DFT results

At the LDA on r²SCAN+rVV10 geometries level, the Mo(110)/w-Al0.67Sc0.33N(0001)/Mo(110) capacitor in short circuit (8 cation planes thick, ordered alloy with zigzag chains of the rarer cation, bcc Mo strained to fit the film, abrupt single-domain model, with Sc in place of all the outermost cations at its top interface, polarized away from the top interface) (remark: not checked against measurements; carriers spilled into the film in r2SCAN+rVV10, so barriers and fields reflect a pinned band edge, not the interface) shows an out-of-plane E-field in the film (negative if depolarizing) of 10.0 MV/cm.
According to RPBE on r²SCAN+rVV10 geometries, the short-circuited TiN(111)/wz-AlN(0001)/TiN(111) heterostructure with each electrode terminated by its Ti plane (8 cation planes thick, rock-salt TiN strained to fit the film, abrupt single-domain model, with 1/3 N removed for each outermost cation at its top interface, polarized toward the top interface) (remark: not checked against measurements; sensitive to spin) has an out-of-plane E-field in the film (negative if depolarizing) of -1.4 MV/cm.
At the RPBE on r²SCAN+rVV10 geometries level, the Ir(111)/w-Ga0.67Sc0.33N(0001)/Ir(111) capacitor in short circuit (MFM stack with abrupt interfaces, single-domain FE of 8 cation layers, lower-fraction cation in ordered zigzag chains, FCC iridium strained to the FE lattice) (remark: not checked against measurements) shows an out-of-plane E-field in the film (negative if depolarizing) of 2.6 MV/cm.
According to TASK on r²SCAN+rVV10 geometries, a shorted capacitor of polar (Pca21) Hf0.5Zr0.5O2 (001) between Mo(110) electrodes (8 cation planes thick, ordered alloy, bcc Mo strained to fit the film, abrupt single-domain model, polarization counted from cubic fluorite, with Nb in place of the metal of the electrode's first plane at its top interface, polarized toward the top interface) (remark: not checked against measurements) has an out-of-plane E-field in the film (negative if depolarizing) of -2.5 MV/cm.
According to RPBE on r²SCAN+rVV10 geometries, a Pca2_1 Hf0.5Zr0.5O2(001) ferroelectric capacitor with RuAl(110) top and bottom electrodes in short circuit (monodomain ordered-alloy ferroelectric 10 cation layers thick, CsCl-type RuAl constrained to its in-plane lattice, abrupt interfaces, polarization with respect to Fm-3m fluorite) (remark: not checked against measurements) has an out-of-plane E-field in the film (negative if depolarizing) of 0.3 MV/cm.
According to RPBE on r²SCAN+rVV10 geometries, a short-circuited capacitor of tetragonal P4mm KNbO3(001) with Ni-terminated NiAl(001) electrodes (16 cation planes thick, ending in NbO2 below and KO above, CsCl-type NiAl strained to fit the film, abrupt single-domain model, polarized toward the top interface, reached by spontaneous reversal from the opposite polarity) (remark: not checked against measurements; sensitive to the k-mesh; carriers spilled into the film in r2SCAN+rVV10, so barriers and fields reflect a pinned band edge, not the interface) has an out-of-plane E-field in the film (negative if depolarizing) of -0.4 MV/cm.
According to RPBE on r²SCAN+rVV10 geometries, (0001)-oriented wurtzite-type Zn0.67Mg0.33O between Ti-terminated TiB2(0001) electrodes at zero bias (8 cation layers, chemically ordered alloy with zigzag chains of the minority cation, AlB2-structured TiB2 strained to fit the film, single ferroelectric domain) (remark: not checked against measurements; the electrode is strained by up to 7.3%; an interface reacted; carriers spilled into the film in r2SCAN+rVV10, so barriers and fields reflect a pinned band edge, not the interface) has an out-of-plane E-field in the film (negative if depolarizing) of 8.4 MV/cm.
According to TASK on r²SCAN+rVV10 geometries, a shorted capacitor of tetragonal (P4mm) PbZr0.5Ti0.5O3 (001) between Ir-ended IrAl(001) electrodes (17 cation planes thick, ending in PbO, ordered alloy, CsCl-type IrAl strained to fit the film, abrupt single-domain model) (remark: not checked against measurements; the electrode is strained by up to 5.7%) has an out-of-plane E-field in the film (negative if depolarizing) of 0.5 MV/cm.
At the PBEsol on r²SCAN+rVV10 geometries level, a shorted FeCAP made of (001)-oriented Pca21 Hf0.5Zr0.5O2 and (111)-oriented, titanium-terminated TiN electrodes (8 cation planes (ordered alloy), rock-salt TiN under strain to fit the film, abrupt single-domain interfaces, polarization taken relative to cubic fluorite, Nb for the metal of the electrode's first plane at the top interface, polarized away from the top interface) (remark: not checked against measurements; the film became distorted at an interface) shows an out-of-plane E-field in the film (negative if depolarizing) of -2.9 MV/cm.
According to TASK on r²SCAN+rVV10 geometries, a shorted MIM capacitor with Ru(0001) electrodes and a tetragonal (P42/nmc) HfO2(100) dielectric (8 cation planes thick, clamped to the polar phase's lattice, pseudocubic indices, fourfold axis in the plane along the polar phase's long axis, hcp Ru strained to fit the film, abrupt single-domain model) (remark: not checked against measurements; the electrode is strained by up to 6.4%; the film's middle turned polar) has a magnitude of the film's internal electric field along the surface normal of 2.6 MV/cm.
At the PBEsol on r²SCAN+rVV10 geometries level, a shorted capacitor of polar (Pca21) ZrO2 (111) between Ru(0001) electrodes (6 cation planes thick, hcp Ru strained to fit the film, abrupt single-domain model, polarization counted from cubic fluorite, with 1/2 O added and 1/2 H added for each outermost cation at its top interface, polarized away from the top interface) (remark: not checked against measurements) shows an out-of-plane E-field in the film (negative if depolarizing) of -0.3 MV/cm.
At the PBEsol on r²SCAN+rVV10 geometries level, a short-circuited Hf(0001)/wurtzite Ga0.67Sc0.33N(0001)/Hf(0001) capacitor (single-domain film of 8 cation layers, zigzag-chain ordering of the minority cation, hcp Hf coherently strained to the film) (remark: not checked against measurements; an interface reacted; rough, as the potential in the film isn't linear) shows an out-of-plane E-field in the film (negative if depolarizing) of 2.1 MV/cm.
According to LDA on r²SCAN+rVV10 geometries, a shorted capacitor of wurtzite Al0.86B0.14N (0001) between Ir(111) electrodes (8 cation planes thick, ordered alloy with zigzag chains of the rarer cation, fcc Ir strained to fit the film, abrupt single-domain model) (remark: not checked against measurements) has an out-of-plane E-field in the film (negative if depolarizing) of -3.7 MV/cm.
According to PBEsol on r²SCAN+rVV10 geometries, a polar orthorhombic Hf0.5Zr0.5O2(001) thin film (space group Pca2_1) with silicon-terminated CoSi2(001) top and bottom electrodes shorted together (8 cation planes thick, ordered alloy, fluorite-type CoSi2 strained to fit the film, abrupt single-domain model, polarization counted from cubic fluorite, with 1/2 O removed and 1/2 F added for each outermost cation at its top interface, polarized toward the top interface) (remark: not checked against measurements; the electrode is strained by up to 5.1%) has an out-of-plane E-field in the film (negative if depolarizing) of 1.3 MV/cm.
At the RPBE on r²SCAN+rVV10 geometries level, a shorted capacitor of polar (Pca21) Hf0.5Zr0.5O2 (111) between Ru(0001) electrodes (6 cation planes thick, ordered alloy, hcp Ru strained to fit the film, abrupt single-domain model, polarization counted from cubic fluorite, with Hf in place of all the outermost cations at its top interface, polarized toward the top interface) (remark: not checked against measurements) shows an out-of-plane E-field in the film (negative if depolarizing) of 0.6 MV/cm.
According to PBEsol in Quantum ESPRESSO on r²SCAN+rVV10 geometries, a shorted capacitor of polar (Pca21) ZrO2 (001) between Si-ended NiSi2(001) electrodes (8 cation planes thick, fluorite-type NiSi2 strained to fit the film, abrupt single-domain model, polarization counted from cubic fluorite) (remark: not checked against measurements; the electrode is strained by up to 5.8%; an electrode reconstructed) has an out-of-plane E-field in the film (negative if depolarizing) of 0.1 MV/cm.
According to RPBE on r²SCAN+rVV10 geometries, (001)-oriented polar orthorhombic Hf0.5Zr0.5O2 (space group Pca2_1) between short-circuited (111)-oriented rhodium electrodes (thickness = 8 cation planes, ordered alloy configuration, misfit strain applied to the fcc Rh electrodes, abrupt interfaces and a single domain assumed, polarization w.r.t. nonpolar cubic fluorite) (remark: not checked against measurements; the electrode is strained by up to 5.4%) has an out-of-plane E-field in the film (negative if depolarizing) of 3.1 MV/cm.
According to TASK on r²SCAN+rVV10 geometries, the W(111)/w-Al0.86B0.14N(0001)/W(111) capacitor in short circuit (abrupt-interface single-domain slab with 8 cation planes, minority cations forming ordered zigzag chains, film lattice imposed in plane on bcc W) (remark: not checked against measurements) has an out-of-plane E-field in the film (negative if depolarizing) of -4.8 MV/cm.
According to PBEsol on r²SCAN+rVV10 geometries, (001)-oriented polar orthorhombic ZrO2 (space group Pca2_1) between short-circuited (111)-oriented copper electrodes (sharp-interface monodomain model, 8 cation planes, fcc Cu strained to the film's in-plane cell, cubic fluorite reference for P) (remark: not checked against measurements) has an out-of-plane E-field in the film (negative if depolarizing) of 3.8 MV/cm.
According to TASK on r²SCAN+rVV10 geometries, a shorted capacitor of wurtzite AlN (0001) between Ru(0001) electrodes (8 cation planes thick, hcp Ru strained to fit the film, abrupt single-domain model, with 1/3 H added for each outermost cation at its top interface, polarized toward the top interface) (remark: not checked against measurements) has an out-of-plane E-field in the film (negative if depolarizing) of 0.5 MV/cm.